aqueous conversion of [Ag(C3H4N2)(OH)] (linear, singlet, ligand bound by 1 ring N, protonated at ring N) to [Ag(C3H3N2)(H2O)] (linear, singlet, ligand bound by 1 ring N), balanced by liquid water; ligand, in any protonation state: pyrazole by r2SCAN-D4/SMD//B3LYP-D4 with no outer waters (remark: not checked against measurements) → standard Gibbs free energy change at 25 °C 14.3 kJ/mol